{"formula": "triclinic Sr4La2Bi2Mg3NiTa2Sb2O24 (011) surface", "sg": "P-1", "case": "against: InP", "xc": "band alignment (HSE06, as a correction to r²SCAN)", "remark": "from the mean of two faces 1.0 eV apart; about 1.5 eV more on a face of like energy", "E_v(InP) − E_v at the HSE06 level [eV]": -0.18, "HSE06 limiting barrier height for carriers from InP [eV]": -0.18}
{"formula": "PbBi6O4(PO4)4", "sg": "P-1", "case": "(001) surface, against: InP", "xc": "band alignment (HSE06, as a correction to r²SCAN)", "remark": "about 0.9 eV less on a face of like energy", "E_v(InP) − E_v at the HSE06 level [eV]": 1.74, "limiting band-offset barrier for carriers from InP at the most stable face (HSE06) [eV]": 1.68}